DFT results

Task: estimate the PBEsol result for fluorite-type CoSi2 (wavelength: 633, thickness: 10).
Answer: yellowness b* -15, chroma C* 15, share of sunlight that a flat surface absorbs 43 %, transmittance of daylight through a film 10 nm thick 50 %, width of the hyperbolic range of photon energy 0.00 eV and contrast of the reflectance between polarisations at 633 nm 0 points

Q: What does r2SCAN give for ZrSiS (space group P4/nmm) (wavelength: 827, thickness: 10)?
A: The yellowness b* is 2, the chroma C* is 3, the share of sunlight that a flat surface absorbs is 54 %, the transmittance of daylight through a film 10 nm thick is 29 %, the width of the hyperbolic range of photon energy is 0.34 eV and the contrast of the reflectance between polarisations at 827 nm is 7 points.

Q: What does PBEsol give for BaMg2RhH8 (space group Pmmm) (wavelength: 633, thickness: 10)?
A: The yellowness b* is -8, the chroma C* is 18, the share of sunlight that a flat surface absorbs is 62 %, the transmittance of daylight through a film 10 nm thick is 91 %, the width of the hyperbolic range of photon energy is 0.06 eV and the contrast of the reflectance between polarisations at 633 nm is 26 points.

Q: What does PBEsol give for Pt8Si (space group Cmmm) (wavelength: 633, thickness: 10)?
A: The yellowness b* is 6, the chroma C* is 6, the share of sunlight that a flat surface absorbs is 28 %, the transmittance of daylight through a film 10 nm thick is 22 %, the width of the hyperbolic range of photon energy is 0.00 eV and the contrast of the reflectance between polarisations at 633 nm is 4 points.

Q: What does PBEsol give for Li2PdGa (space group F-43m) (wavelength: 633, thickness: 10)?
A: The yellowness b* is 24, the chroma C* is 25, the share of sunlight that a flat surface absorbs is 18 %, the transmittance of daylight through a film 10 nm thick is 56 %, the width of the hyperbolic range of photon energy is 0.00 eV and the contrast of the reflectance between polarisations at 633 nm is 0 points.

Task: estimate the r2SCAN result for K3Cd16 (space group P4/nnc) (wavelength: 800, thickness: 10).
Answer: yellowness b* -2, chroma C* 4, share of sunlight that a flat surface absorbs 32 %, transmittance of daylight through a film 10 nm thick 20 %, width of the hyperbolic range of photon energy 0.00 eV and contrast of the reflectance between polarisations at 800 nm 17 points

Task: estimate the r²SCAN+rVV10 result for CaIn5N2 (space group P-3m1) (wavelength: 633, thickness: 10).
Answer: yellowness b* 8, chroma C* 8, share of sunlight that a flat surface absorbs 27 %, transmittance of daylight through a film 10 nm thick 29 %, width of the hyperbolic range of photon energy 0.15 eV and contrast of the reflectance between polarisations at 633 nm 13 points

Q: What does r²SCAN+rVV10 give for BiScSe2 (space group R-3m) (wavelength: 633, thickness: 10)?
A: The yellowness b* is -7, the chroma C* is 8, the share of sunlight that a flat surface absorbs is 53 %, the share of daylight that a film 10 nm thick passes is 37 % and the width of the hyperbolic range of photon energy is 0.97 eV.

Q: What does r2SCAN give for CaGaSi (space group P-6m2) (wavelength: 480, thickness: 10)?
A: The yellowness b* is -16, the chroma C* is 17, the share of sunlight that a flat surface absorbs is 54 %, the transmittance of daylight through a film 10 nm thick is 43 %, the width of the hyperbolic range of photon energy is 0.13 eV and the contrast of the reflectance between polarisations at 480 nm is 14 points.

Task: estimate the PBEsol result for CsSn5 (space group P6/mmm) (wavelength: 633, thickness: 10).
Answer: yellowness b* -2, chroma C* 3, share of sunlight that a flat surface absorbs 31 %, transmittance of daylight through a film 10 nm thick 40 %, width of the hyperbolic range of photon energy 1.83 eV and contrast of the reflectance between polarisations at 633 nm 47 points

Task: estimate the PBEsol result for Ba4NiAu (space group Pmc2_1) (wavelength: 633, thickness: 10).
Answer: yellowness b* 0.00, chroma C* 1, share of sunlight that a flat surface absorbs 42 %, transmittance of daylight through a film 10 nm thick 37 %, width of the hyperbolic range of photon energy 0.00 eV and contrast of the reflectance between polarisations at 633 nm 14 points

Q: What does r2SCAN give for Ti2Cu2In (space group P4/mbm) (wavelength: 300, thickness: 10)?
A: The yellowness b* is 4, the chroma C* is 4, the share of sunlight that a flat surface absorbs is 42 %, the transmittance of daylight through a film 10 nm thick is 21 %, the width of the hyperbolic range of photon energy is 0.01 eV and the contrast of the reflectance between polarisations at 300 nm is 7 points.

Q: What does r2SCAN give for PbMo6S8 (space group R-3) (wavelength: 555, thickness: 200)?
A: The yellowness b* is 1, the chroma C* is 1, the share of sunlight that a flat surface absorbs is 60 %, the transmittance of daylight through a film 200 nm thick is 0.0 %, the width of the hyperbolic range of photon energy is 0.00 eV and the contrast of the reflectance between polarisations at 555 nm is 5 points.

Q: What does PBEsol give for Mg3Pd4Ga (space group Im-3m) (wavelength: 633, thickness: 10)?
A: The yellowness b* is 11, the chroma C* is 13, the share of sunlight that a flat surface absorbs is 27 %, the transmittance of daylight through a film 10 nm thick is 48 %, the width of the hyperbolic range of photon energy is 0.00 eV and the contrast of the reflectance between polarisations at 633 nm is 0 points.

Q: What does r2SCAN give for Cu3S2 (space group P-42_1m) (wavelength: 633, thickness: 200)?
A: The yellowness b* is -8, the chroma C* is 9, the share of sunlight that a flat surface absorbs is 68 %, the transmittance of daylight through a film 200 nm thick is 5 %, the width of the hyperbolic range of photon energy is 0.00 eV and the contrast of the reflectance between polarisations at 633 nm is 0 points.

Task: estimate the PBEsol result for YBCO (Ba2YCu3O7) (wavelength: 633, thickness: 10).
Answer: yellowness b* 4, chroma C* 4, share of sunlight that a flat surface absorbs 63 %, transmittance of daylight through a film 10 nm thick 65 %, width of the hyperbolic range of photon energy 0.43 eV and contrast of the reflectance between polarisations at 633 nm 22 points

Task: estimate the PBEsol result for Zr4CN3 (space group R-3m) (wavelength: 800, thickness: 10).
Answer: yellowness b* 47, chroma C* 48, share of sunlight that a flat surface absorbs 28 %, transmittance of daylight through a film 10 nm thick 72 %, width of the hyperbolic range of photon energy 0.00 eV and contrast of the reflectance between polarisations at 800 nm 1 points

Q: What does r2SCAN give for LiInI (space group P-1) (wavelength: 633, thickness: 10)?
A: The yellowness b* is 1, the chroma C* is 7, the share of sunlight that a flat surface absorbs is 40 %, the transmittance of daylight through a film 10 nm thick is 68 %, the width of the hyperbolic range of photon energy is 1.72 eV and the contrast of the reflectance between polarisations at 633 nm is 38 points.

Task: estimate the PBEsol result for cubic antiperovskite Ni3InC (wavelength: 633, thickness: 10).
Answer: yellowness b* 10, chroma C* 11, share of sunlight that a flat surface absorbs 53 %, transmittance of daylight through a film 10 nm thick 41 %, width of the hyperbolic range of photon energy 0.00 eV and contrast of the reflectance between polarisations at 633 nm 0 points

Task: estimate the PBEsol result for SnSb2 (space group P-3m1) (wavelength: 300, thickness: 10).
Answer: yellowness b* 0.00, chroma C* 0.00, share of sunlight that a flat surface absorbs 8 %, transmittance of daylight through a film 10 nm thick 20 %, width of the hyperbolic range of photon energy 0.00 eV and contrast of the reflectance between polarisations at 300 nm 1 points

Q: What does PBEsol give for BaCdC4 (space group Fmmm) (wavelength: 450, thickness: 10)?
A: The yellowness b* is 7, the chroma C* is 7, the share of sunlight that a flat surface absorbs is 44 %, the transmittance of daylight through a film 10 nm thick is 55 %, the width of the hyperbolic range of photon energy is 0.00 eV and the contrast of the reflectance between polarisations at 450 nm is 21 points.

Q: What does r2SCAN give for Zr2Ir (space group I4/mcm) (wavelength: 633, thickness: 10)?
A: The yellowness b* is 5, the chroma C* is 5, the share of sunlight that a flat surface absorbs is 39 %, the transmittance of daylight through a film 10 nm thick is 21 %, the width of the hyperbolic range of photon energy is 0.00 eV and the contrast of the reflectance between polarisations at 633 nm is 2 points.

Task: estimate the r2SCAN result for BaMg2IrH8 (space group Pmmm) (wavelength: 633, thickness: 10).
Answer: yellowness b* 10, chroma C* 22, share of sunlight that a flat surface absorbs 62 %, transmittance of daylight through a film 10 nm thick 90 %, width of the hyperbolic range of photon energy 0.04 eV and contrast of the reflectance between polarisations at 633 nm 40 points

Task: estimate the PBEsol result for YPd2Si2 (space group I4/mmm) (wavelength: 800, thickness: 10).
Answer: yellowness b* 13, chroma C* 13, share of sunlight that a flat surface absorbs 40 %, transmittance of daylight through a film 10 nm thick 40 %, width of the hyperbolic range of photon energy 0.00 eV and contrast of the reflectance between polarisations at 800 nm 24 points

Task: estimate the r2SCAN result for Li5BaHg2 (space group R-3m) (wavelength: 555, thickness: 10).
Answer: yellowness b* 11, chroma C* 13, share of sunlight that a flat surface absorbs 25 %, transmittance of daylight through a film 10 nm thick 49 %, width of the hyperbolic range of photon energy 0.00 eV and contrast of the reflectance between polarisations at 555 nm 5 points

Task: estimate the PBEsol result for Al6Si4Sb (space group R-3c) (wavelength: 350, thickness: 10).
Answer: yellowness b* 0.00, chroma C* 0.00, share of sunlight that a flat surface absorbs 12 %, transmittance of daylight through a film 10 nm thick 8 %, width of the hyperbolic range of photon energy 0.00 eV and contrast of the reflectance between polarisations at 350 nm 2 points

Task: estimate the r2SCAN result for HfP (space group P6_3/mmc) (wavelength: 633, thickness: 10).
Answer: yellowness b* 3, chroma C* 4, share of sunlight that a flat surface absorbs 49 %, transmittance of daylight through a film 10 nm thick 36 %, width of the hyperbolic range of photon energy 0.00 eV and contrast of the reflectance between polarisations at 633 nm 4 points

Q: What does PBEsol give for BaRh2B2 (space group I4/mmm) (wavelength: 633, thickness: 10)?
A: The yellowness b* is 1, the chroma C* is 2, the share of sunlight that a flat surface absorbs is 57 %, the transmittance of daylight through a film 10 nm thick is 36 %, the width of the hyperbolic range of photon energy is 0.00 eV and the contrast of the reflectance between polarisations at 633 nm is 11 points.

Task: estimate the PBEsol result for SrCo2P2 (space group I4/mmm) (wavelength: 633, thickness: 10).
Answer: yellowness b* 10, chroma C* 10, share of sunlight that a flat surface absorbs 47 %, transmittance of daylight through a film 10 nm thick 38 %, width of the hyperbolic range of photon energy 0.00 eV and contrast of the reflectance between polarisations at 633 nm 10 points

Task: estimate the r²SCAN+rVV10 result for NaLaRhH6 (space group Pmmm) (wavelength: 633, thickness: 10).
Answer: yellowness b* 24, chroma C* 25, share of sunlight that a flat surface absorbs 65 %, transmittance of daylight through a film 10 nm thick 93 %, width of the hyperbolic range of photon energy 1.87 eV and contrast of the reflectance between polarisations at 633 nm 63 points

Q: What does PBEsol give for LiCuGa (space group P63/mmc) (wavelength: 250, thickness: 10)?
A: The yellowness b* is 9, the chroma C* is 13, the share of sunlight that a flat surface absorbs is 22 %, the transmittance of daylight through a film 10 nm thick is 38 %, the width of the hyperbolic range of photon energy is 0.00 eV and the contrast of the reflectance between polarisations at 250 nm is 6 points.

Task: estimate the PBEsol result for URu3C (space group Pm-3m) (wavelength: 633, thickness: 10).
Answer: yellowness b* -1, chroma C* 2, share of sunlight that a flat surface absorbs 42 %, transmittance of daylight through a film 10 nm thick 15 %, width of the hyperbolic range of photon energy 0.00 eV and contrast of the reflectance between polarisations at 633 nm 0 points